According to optB88-vdW//r2SCAN+rVV10, the reaction O-H* + Ru(acac)3 → O-Ru(acac)2* + Hacac (Ru(acac)3 = tris(acetylacetonato)ruthenium) at a full inhibitor layer of (dimethylamino)trimethylsilane (bound by SiMe3(NMe2) + H* → SiC3H9* + C2H7N; 2.8 per nm²) on amorphous SiO2 surface with an OH density of 4.1 nm⁻² (lateral cell area: 1.45 nm²) (remark: not checked against measurements; from a constrained structure, not a true saddle; one patch of a glass that a learned potential made; the slab has a lower form) has a transition-state energy (relative to the separated reactants) of 2.60 eV.
At the rev-vdW-DF2//r2SCAN+rVV10 level, the reaction Si2H6(g) → Si2H5* + H* (dissociative adsorption) at facing atoms of two dimer rows (bare Si and bare Si) on clean Si(001)-(2×1) (2.36 nm² slab cell) (remark: not checked against measurements; a state with two lone dangling bonds may have a lower, spin-polarized form) shows a reaction energy (from the separated reactants to the product) of -1.92 eV.